Calculated properties

- hydroxylated monoclinic ZrO2(-111), with 4.5 bridging OH per nm², surface Zr atom (bonded to 6 O, and to N of the adsorbate; 1.5 Å below the adsorbate-free surface's top heavy atom; one of 2 alike) beside the adsorbed product of the step O-H* + Ti(NMe2)4 → O-Ti(NMe2)3* + HNMe2, coverage 0.75 per nm²: r2SCAN ΔSCF on r2SCAN+rVV10 geometries (remark: its lab check passed, but had no case like this; the product may have lower forms; less sure for a transition metal in a compound) core-level Zr 3d5/2 binding-energy shift (relative to the substrate's own line) -0.11 eV, initial-state part of the Zr 3d5/2 shift (relative to the substrate's own line) -0.10 eV, final-state (screening) part of the Zr 3d5/2 shift (relative to the substrate's own line) -0.01 eV